{"compound": "GaAs", "system": "Zn_Ga–v_As complex, charge +1, spin 1/2, about Cs symmetry, nucleus: As with 4 Ga at 2.45 to 2.47 Å, 2.45 Å from the atom with the most spin", "method": "PBEsol on HSE06 geometries", "remark": "this charge is never the stable one; the isotropic part lacks core polarization; in a test radical the isotropic part was over 25% off the all-electron value", "⁷⁵As isotropic hyperfine coupling constant a_iso [MHz]": 23.8, "⁷⁵As anisotropic hyperfine constant b (A∥ = a + 2b) [MHz]": 13.2}